Computed values

crystal & case & functional & remark & Co 2p3/2 core-level shift with respect to the substrate line [eV] \\
\hline
bare Co(0001) & surface Co atom (bonded to H and 9 Co, and to Si of the adsorbate; 0.1 Å above the adsorbate-free surface's top heavy atom) beside reacted SiHCl3 (split into Cl2Si (on Co), H (on Co) and Cl (on Co)), coverage 1.19 per nm² & RPBE ΔSCF on r2SCAN+rVV10 geometries & its lab check passed, but had no case like this; other products may be lower; about the mean of a spin-split line & -0.05 \\